r2SCAN+rVV10 gives tetragonal KNiPS₄ (space group P4₂/mnm) an average on-site force constant of K of 27 N/m, an average on-site force constant of Ni of 211 N/m, an average on-site force constant of P of 391 N/m and an average on-site force constant of S of 165 N/m.